Computed values

| Formula | Case | Functional | Remark | Result |
|---|---|---|---|---|
| Σ5 (210)[001] symmetric tilt GB in CsCl-type RuAl with S on Al sites | 2.51 solute atoms per nm² | LAK + Landauer transport | the same calculation in r2SCAN missed its lab check on pure metals' clean boundaries; may not be converged | specific resistance added to the clean boundary's 0.79 fΩ m²; specific resistance 2.73 fΩ m²; mean electron reflection probability 78.4 %; Landauer conductance per area 0.2869 ×10¹⁵ S/m² |
| C at the Σ27 (115)[1-10] symmetric tilt grain boundary in fcc Cu | interstitial, 1.0 solute atoms per nm² | PBEsol + Landauer transport | the same calculation in r2SCAN missed its lab check on pure metals' clean boundaries; may depend on the cell's size; may not be converged; the boundary changed form in its last relaxation | specific resistance added to the clean boundary's 0.112 fΩ m²; specific resistance 0.234 fΩ m²; mean electron reflection probability 20.9 %; Landauer conductance per area 0.8956 ×10¹⁵ S/m² |
| O at the asymmetric 86° grain boundary (8 -9 1 5)/(4 -3 -1 -15) in hcp Ru | lowest arrangement found, 7.72 solute atoms per nm² | LAK + Landauer transport | the same calculation in r2SCAN missed its lab check on pure metals' clean boundaries; the solute changed the boundary's structure; a lower structure may exist | specific resistance added to the clean boundary's 0.194 fΩ m²; specific resistance 1.02 fΩ m²; mean electron reflection probability (incident from the (8 -9 1 5) grain) 59.9 %; mean electron reflection probability (incident from the (4 -3 -1 -15) grain) 65.2 %; Landauer conductance per area 0.6157 ×10¹⁵ S/m² |
| Ti substituting for Al at the Σ3 (111)[1$\bar{1}$0] symmetric tilt grain boundary in CsCl-type NiAl | 3.52 solute atoms per nm² | LAK + Landauer transport | the same calculation in r2SCAN missed its lab check on pure metals' clean boundaries; may not be converged | specific resistance added to the clean boundary's 0.215 fΩ m²; specific resistance 0.932 fΩ m²; mean electron reflection probability 50.2 %; Landauer conductance per area 0.5378 ×10¹⁵ S/m² |